First-principles data

* brownmillerite-type Ca2Al2O5: HSE06 maximum first-shell O–neighbour separation r_max 1.894 Å
* La4PdO7 [C2/m], -3% uniaxial strain along [100]: r²SCAN maximum first-shell O–neighbour separation r_max 2.470 Å, mean transverse strain ε_trans 1.294 %
* BaPbTi2O6 [Amm2]: r²SCAN maximum first-shell O–neighbour separation r_max 1.998 Å
* CdMgZn3O5 [P1, #1]: HSE06 maximum first-shell O–neighbour separation r_max 2.196 Å